| Compound | Space group | Case | Theory | Remark | Result |
|---|---|---|---|---|---|
| tetragonal Ni2PtRh | P4mm, tetragonal | (110) surface, 5.7 Å thick film | r2SCAN | doubtful: it includes the strain energy of another functional's geometry | surface energy 2.30 J/m2 |
| VW5N6 | P-6m2 | C substituting for N (site 1 of 3), 1 in 24 | r2SCAN | - | lattice constant a 2.845 Å; lattice constant c 17.01 Å; mean distance from the doped site to its 6 nearest neighbours 2.163 Å; change in volume per atom 0.120 % |